Relaxed structures from a DFT study of Cl on S's site at the perfect screw dislocation in ZnS (F-43m)

They can include metastable forms and reference structures, such as a clean host or a free molecule. Learned potentials proposed many of the starting structures, and made any amorphous part.

The defect in the dipole's cell (ClS287Zn288, charge +1), relaxed in r2SCAN:
576
Lattice="20.1315 -18.6379 1.9058 19.5898 18.6379 -1.9058 0 0 15.2456" pbc="T T T"
S 11.768 8.872 -0.865
Zn 24.971 6.663 -0.674
Zn 27.189 9.756 -0.737
S 22.78 5.861 -0.557
S 24.982 8.988 -0.599
Zn 13.981 9.593 -0.65
S 14.008 11.923 -0.585
Zn 18.368 6.568 -0.531
S 18.378 8.9 -0.51
Zn 20.569 9.706 -0.497
S 20.563 12.037 -0.36
Zn 16.18 12.753 -0.375
Zn 22.753 12.842 -0.412
S 22.705 15.169 -0.177
S 16.134 15.086 -0.106
Zn 18.316 15.908 -0.087
S 1.881 -0.376 0.189
Zn 4.063 0.432 0.229
Zn 37.19 0.359 0.278
Zn 11.912 -2.746 0.388
S 34.999 -0.455 0.382
S 8.466 -0.347 0.413
S 4.033 2.756 0.45
Zn 6.224 3.537 0.619
Zn 30.568 0.343 0.734
Zn 32.735 3.455 0.652
S 6.229 5.867 0.665
S 29.791 -3.569 0.769
S 32.717 5.786 0.795
Zn 29.691 -5.855 0.936
S 30.527 2.674 0.852
Zn 8.44 6.598 0.887
Zn 28.301 6.627 1.024
Zn 10.656 9.648 1.015
Zn 9.797 -5.756 1.135
S 10.658 2.675 1.062
S 12.867 5.759 1.14
S 28.294 8.958 1.139
Zn 10.633 0.347 1.155
Zn 26.064 3.581 1.212
S 26.083 5.897 1.215
S 7.595 -6.548 1.321
S 28.294 -0.233 1.279
Zn 12.87 3.423 1.266
Zn 15.068 6.532 1.296
S 15.076 8.866 1.285
Zn 23.871 9.75 1.325
S 9.805 -3.426 1.366
S 17.285 2.675 1.426
S 23.882 2.772 1.399
S 19.478 5.812 1.379
Zn 21.668 6.619 1.355
S 21.678 8.948 1.399
Zn 17.271 9.657 1.397
S 15.118 -0.467 1.546
Zn 19.471 3.483 1.455
S 17.27 11.99 1.526
S 23.867 12.079 1.472
Zn 5.298 -2.658 1.649
Zn 28.091 -2.467 1.583
Zn 17.298 0.346 1.617
Zn 23.866 0.455 1.566
Zn 19.458 12.802 1.561
Zn 31.713 -2.749 1.684
S 21.707 -0.379 1.66
S 19.405 15.129 1.802
Zn 21.589 15.942 1.759
S 19.617 -3.52 2.008
S 26.135 -3.46 2.045
Zn 15.24 -2.77 2.049
Zn 21.777 -2.696 1.983
S 5.168 -0.352 2.116
Zn 0.768 0.396 2.117
S 38.298 -0.415 2.162
Zn 19.756 -15.153 2.33
S 17.513 -6.644 2.335
S 24.136 -6.568 2.337
Zn 19.697 -5.845 2.266
S 13.073 -3.562 2.299
Zn 33.854 0.31 2.322
Zn 7.339 0.452 2.322
S 17.561 -15.953 2.384
S 19.749 -12.823 2.432
Zn 21.944 -12.028 2.44
S 21.947 -9.694 2.418
Zn 17.526 -8.973 2.444
Zn 26.343 -5.815 2.436
Zn 15.332 -12.084 2.539
Zn 24.144 -8.909 2.485
Zn 13.105 -5.874 2.55
S 33.83 2.644 2.53
S 7.337 2.77 2.536
S 15.33 -9.755 2.581
S 31.67 -0.555 2.558
S 28.573 -9.701 2.682
Zn 31.614 6.587 2.728
Zn 29.419 3.492 2.793
S 9.55 5.81 2.823
Zn 10.908 -8.912 2.872
S 30.795 -6.656 2.884
Zn 9.543 3.473 2.924
S 29.408 5.822 2.9
S 11.77 8.877 2.945
S 10.903 -6.58 2.994
Zn 11.763 6.543 3.022
S 27.185 2.821 3.1
Zn 24.973 6.661 3.137
Zn 27.19 9.754 3.071
Zn 33.014 -6.11 3.217
S 11.798 -0.524 3.204
Zn 27.126 0.527 3.195
S 13.973 2.638 3.2
S 16.175 5.768 3.214
S 24.983 8.986 3.212
Zn 13.971 9.632 3.184
Zn 6.477 -5.777 3.259
Zn 16.167 3.435 3.313
Zn 22.768 3.535 3.307
S 22.781 5.86 3.255
Zn 18.367 6.57 3.282
S 18.376 8.902 3.303
Zn 20.568 9.707 3.314
S 13.969 11.976 3.274
Zn 8.591 -2.616 3.424
Zn 13.975 0.299 3.405
S 20.587 2.721 3.37
Zn 16.168 12.752 3.436
Zn 22.752 12.842 3.4
Cl 33.083 -3.701 3.465
S 6.423 -3.442 3.506
S 24.984 -0.33 3.481
S 20.561 12.037 3.452
S 18.422 -0.422 3.55
Zn 20.595 0.397 3.551
S 22.703 15.169 3.633
Zn 35.29 -2.722 3.735
S 16.121 15.079 3.73
Zn 18.306 15.903 3.735
S 22.879 -3.488 3.917
Zn 18.516 -2.739 3.896
Zn 25.006 -2.628 3.899
S 16.349 -3.553 3.973
S 1.88 -0.378 3.998
Zn 4.062 0.432 4.039
Zn 37.169 0.353 4.098
S 20.864 -15.916 4.225
S 20.815 -6.61 4.187
Zn 16.403 -5.874 4.237
Zn 23.002 -5.818 4.215
Zn 11.912 -2.746 4.199
S 34.959 -0.47 4.205
S 8.467 -0.347 4.224
Zn 16.441 -15.193 4.308
Zn 23.056 -15.115 4.265
S 23.057 -12.784 4.349
Zn 18.634 -12.068 4.344
S 18.636 -9.736 4.347
Zn 20.829 -8.943 4.316
S 4.032 2.756 4.261
S 16.436 -12.862 4.429
S 25.268 -9.66 4.407
S 14.216 -6.655 4.444
S 27.505 -6.542 4.386
Zn 6.224 3.54 4.43
Zn 25.255 -11.998 4.461
Zn 14.221 -8.98 4.5
Zn 32.724 3.445 4.466
S 6.231 5.87 4.476
Zn 27.478 -8.895 4.556
S 29.987 -3.516 4.637
Zn 30.526 0.312 4.553
S 32.714 5.778 4.606
S 12.014 -9.719 4.746
S 30.519 2.656 4.653
Zn 8.441 6.605 4.698
Zn 29.729 -5.806 4.777
Zn 28.3 6.628 4.831
Zn 10.668 9.655 4.831
Zn 9.796 -5.757 4.945
S 10.658 2.676 4.873
S 28.294 8.959 4.948
Zn 10.634 0.348 4.966
Zn 26.068 3.576 5.026
S 12.867 5.761 4.952
S 26.085 5.893 5.026
S 7.595 -6.55 5.131
S 28.268 -0.274 5.062
Zn 12.87 3.425 5.077
Zn 15.067 6.537 5.105
S 15.077 8.87 5.094
Zn 23.871 9.749 5.136
S 9.804 -3.426 5.176
S 17.285 2.676 5.236
S 23.885 2.77 5.212
S 19.479 5.813 5.191
Zn 21.669 6.62 5.167
S 21.677 8.949 5.211
Zn 17.271 9.665 5.21
Zn 28.123 -2.535 5.281
Zn 19.471 3.484 5.267
S 17.263 11.996 5.338
S 23.866 12.078 5.283
S 15.119 -0.467 5.357
Zn 17.298 0.347 5.429
Zn 23.873 0.453 5.383
Zn 19.452 12.802 5.372
Zn 5.297 -2.657 5.459
S 21.712 -0.379 5.474
S 19.409 15.129 5.613
Zn 21.59 15.943 5.569
S 19.623 -3.519 5.823
S 26.16 -3.467 5.833
Zn 21.784 -2.696 5.803
Zn 15.24 -2.77 5.861
S 5.168 -0.352 5.926
Zn 0.767 0.395 5.925
S 38.298 -0.417 5.967
Zn 19.749 -15.158 6.143
S 17.514 -6.644 6.147
S 24.14 -6.57 6.145
Zn 19.698 -5.845 6.079
S 13.074 -3.561 6.11
Zn 7.339 0.453 6.133
S 17.55 -15.96 6.197
S 19.746 -12.827 6.243
S 21.948 -9.695 6.228
Zn 26.347 -5.821 6.237
Zn 33.816 0.291 6.188
Zn 21.942 -12.03 6.252
Zn 17.525 -8.973 6.255
Zn 24.145 -8.911 6.295
S 33.819 2.639 6.344
S 7.337 2.771 6.346
Zn 15.329 -12.087 6.35
S 15.329 -9.758 6.392
Zn 13.105 -5.874 6.361
Zn 31.162 -2.745 6.438
S 28.58 -9.692 6.494
S 31.57 -0.428 6.468
Zn 31.614 6.591 6.537
Zn 29.42 3.497 6.596
S 9.55 5.81 6.633
Zn 10.908 -8.911 6.681
S 30.822 -6.654 6.693
Zn 9.542 3.474 6.735
S 29.407 5.828 6.706
S 10.903 -6.579 6.804
Zn 11.763 6.544 6.835
S 11.771 8.875 6.76
S 27.194 2.805 6.907
Zn 24.975 6.659 6.948
Zn 27.19 9.754 6.881
S 11.798 -0.524 7.015
Zn 27.146 0.505 7.006
S 13.974 2.638 7.011
S 16.175 5.77 7.023
S 24.984 8.985 7.022
Zn 13.972 9.636 6.994
Zn 32.998 -5.873 7.096
Zn 6.477 -5.778 7.069
Zn 16.167 3.436 7.123
Zn 22.77 3.535 7.119
S 22.782 5.86 7.066
Zn 18.367 6.572 7.092
S 18.376 8.904 7.114
Zn 20.567 9.708 7.126
S 13.982 11.961 7.087
Zn 8.59 -2.616 7.235
Zn 13.975 0.299 7.216
S 20.588 2.722 7.181
Zn 22.75 12.842 7.211
S 6.422 -3.443 7.316
S 25 -0.336 7.294
S 20.56 12.038 7.262
Zn 16.161 12.77 7.255
S 18.424 -0.422 7.361
Zn 20.597 0.398 7.363
S 22.703 15.17 7.444
S 33.021 -3.581 7.511
S 16.135 15.095 7.528
Zn 18.308 15.91 7.544
Zn 35.159 -2.737 7.563
S 22.909 -3.484 7.727
Zn 18.517 -2.738 7.708
Zn 25.049 -2.634 7.709
S 16.35 -3.552 7.784
S 1.881 -0.377 7.807
Zn 4.062 0.432 7.849
Zn 37.189 0.365 7.907
S 20.864 -15.916 8.035
S 20.821 -6.606 7.997
Zn 16.404 -5.873 8.048
Zn 23.01 -5.815 8.025
Zn 11.912 -2.746 8.01
S 34.995 -0.441 8.022
S 8.466 -0.348 8.035
Zn 16.432 -15.196 8.125
Zn 23.056 -15.115 8.075
Zn 20.832 -8.94 8.126
S 4.033 2.756 8.071
S 16.435 -12.863 8.24
S 23.057 -12.783 8.16
Zn 18.634 -12.068 8.155
S 18.638 -9.735 8.158
S 25.268 -9.659 8.219
S 27.498 -6.542 8.199
Zn 6.224 3.54 8.24
Zn 25.256 -11.998 8.273
Zn 14.222 -8.978 8.31
S 14.217 -6.653 8.255
Zn 32.737 3.471 8.283
S 6.231 5.87 8.287
Zn 27.477 -8.897 8.369
S 29.921 -3.524 8.448
Zn 30.536 0.44 8.424
S 32.721 5.801 8.418
S 30.514 2.749 8.496
Zn 8.442 6.604 8.508
S 12.014 -9.716 8.556
Zn 29.731 -5.858 8.568
Zn 28.301 6.629 8.642
Zn 10.666 9.665 8.639
S 10.658 2.675 8.684
Zn 9.796 -5.757 8.756
Zn 10.633 0.348 8.776
Zn 26.074 3.57 8.833
S 12.868 5.758 8.762
S 26.088 5.889 8.835
S 28.295 8.96 8.759
S 7.595 -6.55 8.941
S 28.288 -0.216 8.913
Zn 12.87 3.424 8.888
Zn 15.068 6.534 8.916
S 15.079 8.865 8.905
Zn 23.872 9.75 8.946
S 9.804 -3.426 8.987
S 17.286 2.675 9.045
S 23.889 2.767 9.021
S 19.479 5.813 9
Zn 21.669 6.62 8.977
S 21.679 8.949 9.02
Zn 17.269 9.667 9.02
Zn 19.472 3.484 9.077
S 17.266 11.997 9.15
S 23.867 12.079 9.092
Zn 28.153 -2.45 9.229
S 15.119 -0.467 9.167
Zn 17.298 0.347 9.239
Zn 23.88 0.45 9.193
Zn 19.452 12.805 9.184
Zn 5.297 -2.658 9.27
S 21.717 -0.379 9.283
S 19.411 15.132 9.425
Zn 21.591 15.944 9.381
S 19.63 -3.516 9.63
Zn 31.859 -2.8 9.56
Zn 21.794 -2.696 9.607
S 26.189 -3.452 9.661
Zn 15.24 -2.769 9.671
S 5.168 -0.352 9.737
Zn 0.775 0.399 9.737
S 38.31 -0.41 9.779
Zn 19.702 -5.842 9.888
S 13.073 -3.561 9.921
Zn 7.339 0.452 9.944
S 17.56 -15.947 10.007
Zn 19.756 -15.15 9.953
S 21.951 -9.69 10.039
S 17.518 -6.64 9.957
S 24.146 -6.562 9.956
Zn 33.853 0.331 9.981
S 19.75 -12.819 10.054
Zn 21.946 -12.025 10.062
Zn 17.529 -8.968 10.065
Zn 24.148 -8.904 10.106
Zn 26.356 -5.814 10.061
Zn 15.337 -12.076 10.162
S 15.333 -9.748 10.203
Zn 13.105 -5.873 10.172
S 31.66 -0.486 10.196
S 33.837 2.668 10.156
S 7.336 2.77 10.157
S 28.579 -9.694 10.305
Zn 29.408 3.53 10.44
S 9.549 5.808 10.444
Zn 31.617 6.599 10.352
Zn 10.908 -8.91 10.493
S 30.813 -6.648 10.508
Zn 9.542 3.473 10.546
S 29.405 5.852 10.531
S 10.904 -6.578 10.616
Zn 11.762 6.542 10.644
S 11.77 8.873 10.567
S 27.186 2.823 10.732
Zn 27.191 9.754 10.693
S 11.797 -0.524 10.826
S 13.973 2.637 10.822
S 16.178 5.762 10.831
Zn 24.976 6.659 10.757
S 24.984 8.985 10.833
Zn 13.972 9.627 10.802
Zn 33.011 -5.9 10.896
Zn 6.478 -5.778 10.88
Zn 27.138 0.525 10.852
Zn 16.168 3.431 10.933
Zn 22.771 3.534 10.927
S 22.783 5.859 10.876
Zn 18.368 6.57 10.902
S 18.379 8.902 10.922
Zn 20.569 9.708 10.935
S 13.982 11.952 10.903
Zn 8.59 -2.616 11.046
Zn 13.974 0.298 11.027
S 20.588 2.722 10.991
Zn 22.754 12.843 11.021
S 6.422 -3.443 11.127
S 24.995 -0.333 11.111
S 20.564 12.038 11.071
Zn 16.161 12.764 11.064
S 18.424 -0.421 11.171
Zn 20.598 0.397 11.171
S 33.039 -3.604 11.336
S 22.706 15.17 11.256
Zn 35.181 -2.761 11.372
S 16.141 15.088 11.352
Zn 18.311 15.909 11.356
S 22.907 -3.483 11.537
Zn 18.519 -2.737 11.514
Zn 25.046 -2.633 11.525
S 16.351 -3.55 11.594
S 1.885 -0.376 11.619
Zn 4.065 0.432 11.661
Zn 37.191 0.363 11.716
S 20.868 -15.913 11.846
S 20.821 -6.604 11.808
Zn 23.009 -5.813 11.836
Zn 11.911 -2.746 11.821
S 35.004 -0.451 11.823
S 8.465 -0.348 11.847
Zn 16.449 -15.182 11.936
Zn 23.059 -15.114 11.886
Zn 20.833 -8.938 11.937
Zn 16.406 -5.871 11.859
S 4.034 2.756 11.883
S 23.057 -12.783 11.971
Zn 18.64 -12.061 11.967
S 18.64 -9.73 11.969
S 25.264 -9.663 12.03
S 27.487 -6.554 12.014
S 16.442 -12.851 12.052
Zn 25.255 -12 12.084
Zn 14.224 -8.975 12.122
S 14.218 -6.65 12.066
Zn 6.225 3.538 12.052
Zn 32.732 3.463 12.092
S 6.23 5.867 12.098
Zn 27.473 -8.902 12.18
S 29.857 -3.537 12.184
Zn 30.554 0.356 12.179
S 32.718 5.794 12.23
S 30.522 2.691 12.288
Zn 8.441 6.599 12.319
S 12.016 -9.709 12.369
Zn 29.71 -5.819 12.384
Zn 10.664 9.656 12.447
S 10.657 2.674 12.496
Zn 28.298 6.638 12.466
Zn 9.796 -5.757 12.568
Zn 10.632 0.347 12.588
S 12.866 5.756 12.574
S 28.294 8.966 12.576
S 28.294 -0.248 12.724
Zn 12.869 3.422 12.7
Zn 26.065 3.583 12.652
S 26.084 5.899 12.651
Zn 15.071 6.519 12.725
S 15.088 8.848 12.705
S 7.595 -6.55 12.753
S 9.804 -3.426 12.799
S 23.884 2.77 12.834
S 19.479 5.813 12.812
Zn 21.669 6.619 12.787
S 21.679 8.949 12.832
Zn 17.275 9.66 12.829
Zn 23.872 9.749 12.757
S 17.285 2.675 12.858
Zn 19.471 3.483 12.888
S 23.867 12.079 12.905
S 15.118 -0.467 12.979
Zn 17.298 0.347 13.05
Zn 23.874 0.453 13.005
S 17.275 11.992 12.957
Zn 19.46 12.802 12.993
Zn 5.299 -2.657 13.082
Zn 28.153 -2.498 13.07
S 21.712 -0.379 13.095
S 19.416 15.129 13.235
Zn 21.596 15.945 13.193
Zn 31.767 -2.815 13.267
S 19.624 -3.518 13.44
Zn 21.787 -2.696 13.413
S 26.161 -3.458 13.483
Zn 15.24 -2.769 13.482
Zn 0.776 0.398 13.548
S 5.168 -0.352 13.551
S 38.312 -0.411 13.591
Zn 19.701 -5.843 13.699
S 13.073 -3.56 13.732
S 17.565 -15.948 13.819
Zn 19.759 -15.15 13.765
S 17.516 -6.641 13.769
S 24.136 -6.568 13.769
Zn 33.854 0.317 13.77
Zn 7.339 0.452 13.756
S 19.751 -12.82 13.866
Zn 21.946 -12.026 13.874
S 21.948 -9.692 13.851
Zn 17.528 -8.969 13.877
Zn 24.144 -8.908 13.917
Zn 26.342 -5.814 13.866
Zn 15.334 -12.079 13.974
S 15.332 -9.75 14.015
Zn 13.106 -5.872 13.984
S 31.661 -0.505 13.992
S 33.836 2.656 13.963
S 7.336 2.769 13.97
S 28.576 -9.701 14.116
Zn 29.42 3.497 14.232
Zn 31.614 6.592 14.163
Zn 10.909 -8.908 14.306
S 30.803 -6.659 14.313
S 9.548 5.807 14.257
S 29.408 5.827 14.338
S 10.904 -6.576 14.428
Zn 9.542 3.471 14.358
S 27.188 2.822 14.538
Zn 11.761 6.539 14.456
S 11.797 -0.524 14.638
Zn 27.142 0.524 14.641
S 13.973 2.637 14.635
S 16.175 5.766 14.649
Zn 32.986 -5.9 14.691
Zn 6.478 -5.778 14.692
Zn 16.168 3.432 14.747
Zn 22.767 3.536 14.739
Zn 13.975 0.298 14.839
S 20.585 2.722 14.803
S 6.423 -3.443 14.94
Zn 8.59 -2.616 14.859
S 24.995 -0.329 14.921
S 18.421 -0.422 14.982
Zn 20.593 0.397 14.982
S 32.993 -3.591 15.084
Zn 35.148 -2.762 15.163
S 22.886 -3.486 15.349
Zn 18.515 -2.739 15.326
Zn 25.017 -2.63 15.331
S 16.348 -3.552 15.405
S 20.816 -6.607 15.621
Zn 23.004 -5.816 15.648
S 20.868 -15.914 15.658
Zn 16.446 -15.187 15.744
Zn 23.059 -15.116 15.698
Zn 20.831 -8.94 15.75
Zn 16.404 -5.873 15.67
S 23.055 -12.785 15.783
Zn 18.638 -12.064 15.778
S 18.638 -9.733 15.781
S 25.257 -9.668 15.841
S 27.47 -6.566 15.824
S 16.44 -12.856 15.863
Zn 25.253 -12.004 15.895
Zn 14.222 -8.978 15.934
S 14.216 -6.653 15.878
Zn 27.465 -8.913 15.988
S 12.014 -9.715 16.181
